Simulation summary

compound; system; method; remark; result
acid hydrolysis by H₃O⁺ of the Si–H bond of the silicon model cluster SiH₂(SiH₃)–H in water; 3 additional explicit water molecules, 1 M etchant, direct pathway without adduct formation; r²SCAN-D4/SMD//B3LYP-D4; "this method missed its lab check; the change with temperature is unreliable; probably too high, as the hydronium must stay beside the bond"; "log10 of the Eyring rate per bond in s⁻¹ (80 °C, 1 mol/L of etchant) -6.3; log10 of the Eyring rate per bond in s⁻¹ (160 °C, 1 mol/L of etchant) -4.4"
amorphous In-Ga-O with In:Ga = 1:2; "O atom (bonded to 2 In and 1 Ga; 3.46 Å from the defect) at an O vacancy with one H 2.7 Å away (charge -1; as H on metal; the missing O was bonded to 1 In and 2 Ga; the metals nearest to the vacant site are Ga at 0.8 Å, In at 2.3 Å, Ga at 2.8 Å, Ga at 3.2 Å and Ga at 3.5 Å)"; LAK on r²SCAN geometries; "such values missed their lab check; a learned potential made the glass; metals trap two of the electrons, and in HSE06 such forms are almost never as stable as charge +1"; quadrupole coupling C_Q of ¹⁷O 3.98 MHz
Pd on Cu's site in amorphous Cu50Ta50; mean over sites; DFT-r2SCAN; "not checked against measurements; a learned potential made the glass; only 2 sites gave a value"; substitution energy (against bulk Pd and bulk Cu) -0.58 eV
bare amorphous Al2O3; ligand transfer O* + NbCl5 → O-NbCl4* + Cl*, which hands Cl to a top Al atom (originally bonded to 3 O), 1.11 nm² cell; RPBE//r²SCAN+rVV10; "not checked against measurements; a halogen has also taken the site of a surface O; one patch of a glass that a learned potential made"; reaction energy (from the separated reactants to the product, at the best site found) -1.39 eV